Task: estimate the r2SCAN result for a H-on-N substitution (H_N) in wurtzite gallium nitride [P6_3mc, No. 186].
Answer: r_min(H–Ga), charge state q = +2 2.06 Å, distance of the H atom from the lattice site, charge +2 0.07 Å, r_min(H–Ga), charge state q = 0 1.63 Å and distance of the H atom from the lattice site, charge 0 1.20 Å